Calculated properties

BP (boron monophosphide) (P6₃/mmc, hexagonal) was studied in GFN1-xTB (tight binding), where its E − EWZ equals 497.0 meV atom⁻¹. BCT-zinc(II) oxide was studied in LDA (VWN) (remark: doubtful: it includes the strain energy of another functional's geometry), where its E − EWZ equals 36.85 meV atom⁻¹.